Simulation summary

GaBN2 (P-4m2), +2% uniaxial strain along [110] | r2SCAN | energy relative to the unstrained cell 3.334 meV/atom | uniaxial stress, positive in tension 6.701 GPa
Y2AuPd3 (#99), +1.5% [100] uniaxial strain | r2SCAN | energy relative to the unstrained cell 0.889 meV/atom | uniaxial stress, positive in tension 0.932 GPa
orthorhombic antiperovskite Ca3SiO (#62), (010) in-plane biaxial strain of -0.5% | r2SCAN | energy relative to the unstrained cell 0.576 meV/atom | mean in-plane stress, positive in tension -0.782 GPa
rock-salt SnTe (Fm-3m), -1.6% uniaxial strain along [001] | rVV10 | energy relative to the unstrained cell 3.777 meV/atom | uniaxial stress, positive in tension -1.954 GPa
Pt7Al (#225), +3% [111] uniaxial strain | GFN1-xTB (tight binding) | energy relative to the unstrained cell 2.378 meV/atom | uniaxial stress, positive in tension 1.960 GPa
In6AsP5 (P31m), +1.5% shear strain between [11-20] and [1-100] | PET-MAD-S 1.6 (machine-learned potential) | energy relative to the unstrained cell 0.448 meV/atom | shear stress 0.402 GPa
Ga4Al2As3Bi3 (#156), sheared by +5.4% between the [11-20] and [0001] axes | optPBE-vdW | energy relative to the unstrained cell 5.752 meV/atom | shear stress 1.165 GPa
Li9BiSb2 (Immm), -0.75% biaxial strain in the (001) plane | SevenNet-l3i5 (machine-learned potential) | energy relative to the unstrained cell 0.487 meV/atom | mean in-plane stress, positive in tension -0.584 GPa